First-principles data

[HSE06 with spin–orbit coupling] Sr₃GeO [Pnma]: undoped thermopower at 900 K with ∇T along a = 9 μV K⁻¹, thermopower S (undoped, c direction, 900 K) = 41 μV K⁻¹
[r2SCAN] Cs₂RbMnH₆ [I4/mmm]: minimum manganese–hydrogen bond distance d_min = 1.71 Å, minimum rubidium–hydrogen bond distance d_min = 2.76 Å, minimum cesium–hydrogen bond distance d_min = 3.19 Å
[r2SCAN+U] NaNiIrO₄ [Imma]: principal EFG component Vzz at the Ir site = -10.4 ×10²¹ V/m², η of the EFG at Ir = 0.06, unsigned quadrupole coupling constant (QCC) of Ir = 204 MHz, Ir NQR frequency ν_NQR (highest line) = 102 MHz
[r2SCAN+rVV10 and r2SCAN] MgGaAlTe₂Se₂ [C2]: m_pol (holes) = 0.66 mₑ